- wurtzite GaN with 16.7% Mg and 16.7% Si on the cation sublattice, 0% biaxially strained (0001) film, disorder represented by a single Ga$_{32}$Mg$_{8}$Si$_{8}$N$_{48}$ SQS, concerted polarization flip through the flat-layered hexagonal structure: r²SCAN+rVV10 (remark: not checked against measurements) barrier height for polarization switching 526.7 meV per formula unit, ΔE(reversed − initial), same dopant site occupancy 3.1 meV per formula unit, half the switched polarization along c 134.5 μC/cm2
- wurtzite AlN with 12.5% Be and 12.5% Zr on the cation sublattice, 0 GPa, one Al$_{36}$Be$_{6}$Zr$_{6}$N$_{48}$ quasirandom supercell, lowest of the unconstrained ferroelectric switching paths found, 48 formula units: GGA-PBEsol (remark: not checked against measurements) barrier height for polarization switching 56.4 meV per formula unit
- cation-deficient wurtzite ZnO with 6.25% of cation sites vacant to compensate La on 12.5% of cation sites, 0 GPa, one Zn$_{39}$La$_{6}$O$_{48}$ quasirandom supercell, lowest of the unconstrained ferroelectric switching paths found, 48 formula units: r²SCAN+rVV10 (remark: not checked against measurements) barrier height for polarization switching 51.4 meV per formula unit
- w-AlN with 12.5% of the cation sites occupied by Mg and 12.5% by Hf (dopants in fully substituted c-axis columns), stress-free conditions, Al$_{36}$Mg$_{6}$Hf$_{6}$N$_{48}$ computational cell, 48 formula units reversing polarization by the lowest-barrier unconstrained path located: r²SCAN+rVV10 (remark: not checked against measurements) barrier height for polarization switching 74.3 meV per formula unit
- wurtzite GaN with 12.5% Be and 12.5% Hf on the cation sublattice, zero stress, single Ga$_{36}$Be$_{6}$Hf$_{6}$N$_{48}$ SQS, homogeneous polarization switching via the nonpolar h-BN-like phase: r²SCAN+rVV10 (remark: not checked against measurements) barrier height for polarization switching 327.5 meV per formula unit, ΔE(reversed − initial), same dopant site occupancy -1.0 meV per formula unit, half the switched polarization along c 127.1 μC/cm2
- Pca2₁ HfO$_{2}$ with an uncompensated oxygen-vacancy concentration of 3.12% of the O sublattice, (001) film, +2% biaxial, Hf$_{32}$O$_{62}$ cell, uniform reversal (polar and spacer layers interchange): r²SCAN (remark: not checked against measurements) barrier height for polarization switching 28.2 meV per formula unit, ΔE(reversed − initial), same dopant site occupancy 17.9 meV per formula unit, half the switched polarization along c 44.5 μC/cm2
- polar orthorhombic (Pca21) HfO2 with Lu on 6.25% of the cation sites and compensating vacancies on 1.56% of the O sites, (111) film at 0% biaxial strain, one quasi-random Hf30Lu2O63 cell, uniform polarization reversal with the polar and spacer layers swapping roles: HSE06 on r²SCAN+rVV10 geometries (remark: not checked against measurements) barrier height for polarization switching 63.5 meV per formula unit
- wurtzite GaN with 12.5% Be and 12.5% Si on the cation sublattice, zero stress, single Ga$_{36}$Be$_{6}$Si$_{6}$N$_{48}$ SQS, homogeneous polarization switching via the nonpolar h-BN-like phase: r²SCAN (remark: not checked against measurements) barrier height for polarization switching 471.5 meV per formula unit, ΔE(reversed − initial), same dopant site occupancy 1.0 meV per formula unit, half the switched polarization along c 139.3 μC/cm2